Computed values

Co7Al (No. 225), +1.5% [001] uniaxial strain by HSE06 (remark: without LO-TO splitting) => ω_max(Γ) 348 cm-1
ε-tantalum nitride (No. 189) by PET-OMat-S (machine-learned potential) (remark: without LO-TO splitting) => ω_max(Γ) 661 cm-1